First-principles data

TaRu3Co2Al4 in Amm2 was studied in PBEsol+DMFT, where its largest local d moment surviving at long times in the paramagnet equals 0.165 μB, its max. instantaneous d moment equals 1.428 μB and its quasiparticle mass renormalization equals 1.277.

The (110) surface of MnRhSb in F-43m (4.2 Å film) was studied in PBEsol+DMFT, where its largest local d moment surviving at long times in the paramagnet equals 4.039 μB and its max. instantaneous d moment equals 4.118 μB.

Cd substituting for Li in LiLa2FeO6 in R-3 (1 in 4) was studied in PBEsol+DMFT (remark: not the ground state), where its largest local d moment surviving at long times in the paramagnet equals 2.915 μB and its max. instantaneous d moment equals 3.167 μB.

Within PBEsol+DMFT, Cu2MnZrS4 in Fmm2 is found to have a largest local d moment surviving at long times in the paramagnet of 4.649 μB and a max. instantaneous d moment of 4.689 μB.

Within PBEsol+DMFT, cubic Co21Mn2B6 in No. 225 is found to have a largest local d moment surviving at long times in the paramagnet of 3.407 μB and a max. instantaneous d moment of 3.618 μB.

Within PBEsol+DMFT, Fe3Co4Ni5 in P2/m is found to have a largest local d moment surviving at long times in the paramagnet of 2.318 μB and a max. instantaneous d moment of 2.624 μB.

Within PBEsol+DMFT, Pd substituting for Sn in Ruddlesden-Popper Ba2SnO4 in I4/mmm (1 in 5) is found to have a largest local d moment surviving at long times in the paramagnet of 0.000 μB and a max. instantaneous d moment of 1.104 μB.

the rhombohedral Ni3Pt3Ir (0001) surface in No. 148 (8.6 Å film) was studied in PBEsol+DMFT, where its largest local d moment surviving at long times in the paramagnet equals 0.413 μB, its max. instantaneous d moment equals 1.076 μB and its quasiparticle mass renormalization equals 1.646.